DFT results

Mn at the Σ19 symmetric tilt grain boundary of bcc Mo with boundary plane (116) and tilt axis [11̄0], one solute per 0.61 nm² of GB, occupying the Mo site that is most compressed by r2SCAN (remark: this method missed its lab check) => segregation energy from a substitutional site in bulk Mo (negative if bound) -0.77 eV